Computed values

When a tin substitutional on arsenic in In₃AlN₃As [P3m1] (sublattice concentration 1/4) is calculated with HSE06 hybrid DFT, the density of states within about 0.4 eV of the Fermi energy is 0.101 states/eV per atom. We ran HSE06 hybrid DFT on delta-Pd₂Al₃ [P3̄m1] and found that its density of states within about 0.4 eV of the Fermi energy is 0.205 states/eV per atom. We ran DFT (PBEsol) on Zr substituting for Sc (14-fold site) in Mg5Sc3 [Cmmm] (1 in 12) and found that its density of states within about 0.4 eV of the Fermi energy is 0.869 states/eV per atom. When a bismuth substitutional on selenium (site 1 of 4) in NbWSe₂Te₂ [Cm] (25% Bi doping) is calculated with rVV10 (remark: doubtful: the average over energy may be far from the value at the Fermi level itself, and can even change the other way), the density of states within about 0.4 eV of the Fermi energy is 0.661 states/eV per atom. We ran SCAN on a germanium substitutional on silicon in BaPdSi [P2₁3] (sublattice concentration 1/8) and found that its density of states within about 0.4 eV of the Fermi energy is 0.310 states/eV per atom. We ran DFT (PBEsol) on a gold substitutional on nickel in HfCoNi₄ [F4̄3m] (sublattice concentration 1/16) and found that its density of states within about 0.4 eV of the Fermi energy is 1.235 states/eV per atom, its spin polarization near the Fermi level is -48.00 %, its total spin moment per cell is 8.247 Bohr magnetons and its maximum site-projected spin moment is 1.547 Bohr magnetons. We ran OFR2 on a neutral B vacancy in Ti2Ir6B [Fm-3m] (36-atom cell) and found that its density of states within about 0.4 eV of the Fermi energy is 0.358 states/eV per atom. We ran DFT (PBEsol) on a neutral rhodium-on-germanium antisite defect (site 3 of 3) in Sr₂Rh₃PdGe₄ [P4̄m2] (30-atom host supercell) and found that its density of states within about 0.4 eV of the Fermi energy is 0.596 states/eV per atom. When Mg4Nb4Fe3RuNi4 [P-43m] is calculated with r2SCAN meta-GGA, the density of states within about 0.4 eV of the Fermi energy is 0.761 states/eV per atom and the mixing enthalpy with respect to F4̄3m MgNbRuNi and F4̄3m MgNbFeNi is 3.321 meV atom⁻¹. We ran HSE06 hybrid DFT on YScAgCu [P4mm] and found that its density of states within about 0.4 eV of the Fermi energy is 0.572 states/eV per atom. We ran DFT (PBEsol) on a chromium substitutional on niobium in Cr3Si-type Nb₃Al (sublattice concentration 1/24) and found that its density of states within about 0.4 eV of the Fermi energy is 1.234 states/eV per atom, its spin polarization near the Fermi level is -2.11 %, its total spin moment per cell is 1.784 Bohr magnetons and its maximum site-projected spin moment is 1.083 Bohr magnetons. We ran SG4 on Y5As3 [P63/mcm] and found that its density of states within about 0.4 eV of the Fermi energy is 0.725 states/eV per atom. We ran r2SCAN+D3(BJ) on Na substituting for Ge in Sc5Ge3 [P63/mcm] (1 in 12) and found that its density of states within about 0.4 eV of the Fermi energy is 0.684 states/eV per atom. When Zr6Ni2Si5Ge [P1] (far pair) is calculated with r2SCAN meta-GGA, the density of states within about 0.4 eV of the Fermi energy is 0.460 states/eV per atom. When a bismuth substitutional on tellurium (site 6 of 7) in Nb₂W₂SeTe₇ [P3m1] (sublattice concentration 1/21) is calculated with HSE06 hybrid DFT, the density of states within about 0.4 eV of the Fermi energy is 0.358 states/eV per atom. When Lu₂ScHfN₄ [Cmmm] is calculated with DFT (PBEsol), the density of states within about 0.4 eV of the Fermi energy is 0.152 states/eV per atom and the mixing enthalpy with respect to Cmmm Sc₃HfN₄ and Cmmm Lu₃HfN₄ is 27.40 meV atom⁻¹. We ran optB86b-vdW on Ag₇CuAu [Cm] and found that its density of states within about 0.4 eV of the Fermi energy is 0.266 states/eV per atom. When Ti2Ni4CdGa [P4/mmm] is calculated with SG4, the density of states within about 0.4 eV of the Fermi energy is 0.981 states/eV per atom. When Y3CoAl3Sn2 [P31m] is calculated with MGGAC, the density of states within about 0.4 eV of the Fermi energy is 0.325 states/eV per atom. When Sc₃ZrSn₂N₂ [P3m1] is calculated with HSEsol, the density of states within about 0.4 eV of the Fermi energy is 0.323 states/eV per atom. We ran OFR2 on In7N3P3As [Cm] and found that its density of states within about 0.4 eV of the Fermi energy is 0.049 states/eV per atom. When CaZn₂Al₂ [P4/nmm] is calculated with SCAN, the density of states within about 0.4 eV of the Fermi energy is 0.319 states/eV per atom. We ran TM on a neutral Nb-on-W antisite in Ta3NbW2Ru2 [Pmm2] (32-atom cell) and found that its density of states within about 0.4 eV of the Fermi energy is 0.556 states/eV per atom. We ran HSE06 hybrid DFT on a zinc substitutional on platinum (site 1 of 4) in WPt₉In₂ [P4/mmm] (2.78% Zn doping) and found that its density of states within about 0.4 eV of the Fermi energy is 0.322 states/eV per atom. We ran HISS on Nb4SbSe8 [F-43m] and found that its density of states within about 0.4 eV of the Fermi energy is 0.597 states/eV per atom. When a neutral vacancy on the silicon sublattice (site 3 of 4) in Sn₃Si₄C₃ [P1] (30-atom host supercell) is calculated with AM05 (remark: doubtful: a label or description may not fit the structure that was computed), the density of states within about 0.4 eV of the Fermi energy is 0.211 states/eV per atom. When substitutional zirconium in β-Co (sublattice concentration 1/27) is calculated with AM05, the density of states within about 0.4 eV of the Fermi energy is 1.164 states/eV per atom, the spin polarization near the Fermi level is -60.34 % and the maximum site-projected spin moment is 1.627 Bohr magnetons. We ran optPBE-vdW on a neutral Ti vacancy (7-fold site) in Ti5Sn4 [P63/mcm] (36-atom cell) and found that its density of states within about 0.4 eV of the Fermi energy is 0.873 states/eV per atom. When a neutral vacancy on the palladium sublattice (next to 10 Mg) in SrMg₉Pd₃ [P1̄] (26-atom host supercell) is calculated with vdW-DF-cx, the density of states within about 0.4 eV of the Fermi energy is 0.451 states/eV per atom. When SrZn2InGa [I4mm] is calculated with r2SCAN meta-GGA, the density of states within about 0.4 eV of the Fermi energy is 0.341 states/eV per atom. We ran HSE06 hybrid DFT on an antimony substitutional on tin in IrSn [P3̄m1] (sublattice concentration 1/18) and found that its density of states within about 0.4 eV of the Fermi energy is 0.310 states/eV per atom. When Ni₂HfGe₂ [P4/nmm] is calculated with r2SCAN meta-GGA, the density of states within about 0.4 eV of the Fermi energy is 0.431 states/eV per atom.